Computed values

CuGa4AlTe8 (space group P-42m) | r²SCAN | calculated E_g 0.56 eV
Sc2Ir3Pb2 (space group R3m) | optB88-vdW | electronic density of states near the Fermi level (within about 0.2 eV) 0.386 states/eV per atom
Ca5Ga4Pb (space group P4/mmm) | PET-OMat-S (machine-learned potential) (remark: doubtful: it relaxed to a cell whose proportions differ from the given one's by over 8%) | elastic constant C44 33.09 GPa | ν_H 0.269 | speed of sound (longitudinal, polycrystalline) 3.786 km/s | transverse acoustic velocity v_T in polycrystalline form 2.128 km/s | θ_D from elastic constants 238.2 K
Co2Pt3Ni2 (space group R3m) | r²SCAN | electronic density of states near the Fermi level (within about 0.2 eV) 1.003 states/eV per atom | spin polarization near the Fermi level -67.15 % | largest local spin magnetic moment μ_spin 2.115 Bohr magnetons